Simulation summary

A sheet of PbSe (+4.8% biaxial strain in its plane) was studied in LAK, where its IP equals 5.02 eV.